DFT results

r²SCAN+rVV10 gives Ca2SnS4 (space group Pnma) a bulk modulus of 44 GPa.

r²SCAN+U predicts that βII-Li2MnO4Si has a bulk modulus of 95 GPa.

DFT-r2SCAN gives Co2GeMn2Ni2Sn (space group P-4m2) a bulk modulus of 162 GPa.

DFT-r2SCAN gives FeAl7Nb8O32 (space group Pm) a bulk modulus of 190 GPa.

r²SCAN+rVV10 gives Al7I5Te8 (space group P1) a bulk modulus of 21 GPa.

DFT-r2SCAN predicts that PbMg3Ti4O12 (space group R-3) has a bulk modulus of 54 GPa.

DFT-r2SCAN gives AgFeSe2 (space group Pna21) a bulk modulus of 57 GPa.

DFT-r2SCAN gives KMg2PTe (space group C2/m) a bulk modulus of 31 GPa.

DFT-r2SCAN gives Ca2CuO3 (space group Immm) a bulk modulus of 125 GPa.

DFT-r2SCAN gives LiSe4Ta2 (space group Pmma) a bulk modulus of 55 GPa.

r²SCAN+rVV10 predicts that BPd6 (space group C2/c) has a bulk modulus of 185 GPa.

r²SCAN+rVV10 gives Al2CoGa (space group P4_2/mnm) a bulk modulus of 121 GPa.